{"formula": "Ni5Cu3In4", "sg": "P3m1", "case": "Cd substituting for In (next to 3 Cu, 3 In and 8 Ni), 1 in 12", "xc": "PBEsol", "substitution energy [eV]": 0.32}